Computed values

Compound & Space group & Case & Theory & Remark & Result \\
\hline
LiNO3 & #167 & - & r²SCAN+rVV10 & - & volume per atom 9.2 Å³/atom \\
PbNb$_6$S$_8$ & P$\bar{3}$ & - & r²SCAN+rVV10 & - & intraband plasma frequency maximised over crystal directions 3.68 eV; plasma frequency anisotropy (ω$_p$,max − ω$_p$,min) 3.07 eV \\
Au1 Br1 Te2 & Cmcm, #63 & - & r²SCAN+rVV10, averaged at 300 K & - & average hole effective mass 1.15 mₑ \\
TlCrGeS$_4$ & P2/m & double counting: following, kelvin: 600 & PBEsol+DMFT at 600 K, paramagnetic & - & band gap of the paramagnetic state from DMFT 0.7 eV; largest long-lived local moment along one axis in paramagnetic DMFT 3.1 μ_B; largest equal-time local moment ⟨m_z²⟩^(1/2) from dynamical mean-field theory (DMFT) 3.29 μ_B \\
Ti$_3$Mo$_2$Ga$_3$H & P6$_3$/mcm & - & r2SCAN & - & formation enthalpy -0.41 eV atom⁻¹ \\
Cr$_2$SeS$_2$ & P$\bar{1}$ & - & HSE06 & - & calculated VBM–CBM gap 0.98 eV \\
LiBaInAs$_2$ & P3m1 & - & HSE06 & - & calculated VBM–CBM gap 0.17 eV \\
HgICl & Cmc2$_1$ & - & r²SCAN+rVV10 & - & electric field gradient V$_{zz}$ at the I site 66.76 10²¹ V/m²; I quadrupolar asymmetry parameter η$_Q$ 0.07; highest ¹²⁷I NQR frequency 332.8 MHz \\
Er$_3$NiSi$_3$ & C2/m & - & r2SCAN & 4f moments left out & magnetic moment 0.00 Bohr magnetons per atom \\
HfIr6Ga & Fm-3m & - & r2SCAN & - & formation enthalpy -0.41 eV atom⁻¹ \\
YOs$_2$Si$_2$ & I4/mmm & - & r2SCAN & - & magnetic moment 0.00 Bohr magnetons per atom \\
LuZnAsO & P4/nmm & temperature: 300 & Boltzmann equation in PET-OMat (on a structure that the potential relaxed and DFT didn't) & - & average phonon thermal conductivity at 300 K from Boltzmann transport with an ML potential 2.80 W m-1 K-1; lattice thermal conductivity along the most conductive direction at 300 K from the Boltzmann transport equation with a machine-learned potential 3.70 W m-1 K-1; min. principal κ$_L$ (300 K, BTE, MLIP) 1.10 W m-1 K-1; κ$_L$,max/κ$_L$,min at 300 K (MLIP, BTE) 3.24; average isotopically pure lattice thermal conductivity at 300 K (BTE, machine-learning potential) 2.80 W m-1 K-1; MLIP-BTE average phonon linewidth normalized by frequency at 300 K 4.3 % \\
K2NiTe2 & Immm & - & r²SCAN+rVV10 & - & formation enthalpy -0.78 eV atom⁻¹ \\
α-strontium monouranate & - & - & DD-RSH-CAM with spin-orbit coupling & - & calculated VBM–CBM gap 4.44 eV \\
sodium bismuth disulfide (NaBiS$_2$) & P4/nmm & - & r²SCAN+rVV10 & - & D$_{calc}$ 5.15 g/cm³; E$_{compound}$ − E$_{competing}$ phases 73 meV atom⁻¹; cohesive energy E$_c$ 3.28 eV atom⁻¹ \\
K$_4$Ge$_3$Te$_6$ & C2 & - & at 0 K, r²SCAN & - & largest linear electro-optic coefficient at constant strain 12.11 pm/V; clamped n³r along the optimal direction 248.2 pm/V; max. n³r^S/ε (ε parallel to the field) 12.08 pm/V \\
fcc scandium(III) hydride & - & - & r2SCAN & - & formation enthalpy -0.49 eV atom⁻¹ \\
CsPdCl$_3$ & Ibam & - & r2SCAN & - & magnetic moment 0.00 Bohr magnetons per atom \\
brucite-type zinc dihydroxide & - & - & r²SCAN+rVV10 & - & calculated minimum vertical gap between the valence and conduction bands 3.41 eV \\
LiGaTeS & I2$_1$2$_1$2$_1$ & - & r2SCAN & - & formation enthalpy -0.93 eV atom⁻¹ \\
LiIrGa$_2$ & P4/mmm & - & r2SCAN & - & largest atomic magnetic moment 0.42 μ_B; saturation magnetic polarisation J$_s$ 0.00 T; magnitude of the spin polarization at the Fermi level 0.0 %; ferromagnetic stabilization energy relative to the lowest competing magnetic order -7.1 meV per magnetic atom \\
PbF$_3$ & R$\bar{3}$ & - & PBEsol & - & D$_{calc}$ 5.14 g/cm³ \\
Pt$_2$TeCl$_2$ & Ibam & - & r2SCAN & - & high-frequency relative permittivity 7.51 \\
Zr$_2$B$_2$C & R$\bar{3}$m & - & PBEsol & - & minimum eigenvalue of the electron-phonon resistivity tensor ρ$_e$-ph at 300 K 6.67 micro-ohm cm; maximum-to-minimum directional resistivity ratio 1.07; Ziman resistivity ρ$_e$-ph at T = 77 K 0.31 micro-ohm cm; temperature coefficient of the phonon-limited resistivity at 300 K 0.53 % per K; Drude relaxation time at 300 K 44.3 fs; plasma frequency (PBEsol) 3.98 eV \\
Ba(N$_3$)Cl & P2$_1$/m & - & HSE06 & without LO-TO splitting & top zone-centre optical mode 2182 cm⁻¹ \\
Li$_2$BaSi & Pmmn & - & r2SCAN & - & magnetic moment 0.00 Bohr magnetons per atom \\
Li$_4$SrSb$_2$ & R$\bar{3}$m & - & r2SCAN & - & magnetic moment 0.00 Bohr magnetons per atom \\
RbK2ScV2O8 & P-3m1, #164 & - & r2SCAN & - & magnetic moment 0.00 Bohr magnetons per atom \\
MgIrPt6 & Fm-3m & - & r2SCAN & - & magnetic moment 0.00 Bohr magnetons per atom \\
Li$_2$HgOCl$_2$ & Cmc2$_1$ & - & r²SCAN+rVV10 & - & volume per atom 18.7 Å³/atom \\
Ba$_2$LaTaO$_6$ & C2/m & - & HSE06 & - & high-frequency relative permittivity 4.08; frequency of the lowest-lying optic mode at the zone centre 60 cm⁻¹; highest phonon frequency at Γ with the non-analytical term correction 793 cm⁻¹ \\
dipotassium magnesium dicarbonate (K$_2$Mg(CO$_3$)$_2$) & R$\bar{3}$m & - & HSE06, on the structure from r²SCAN, of the electrons alone, at long wavelengths & - & HSE06 birefringence 0.149; HSE06 refractive index 1.559 \\